First-principles data

RbNaF$_2$ [P4/mmm] was studied in SevenNet-l3i5 (machine-learned potential), where its mean atomic volume equals 19 Å³ per atom.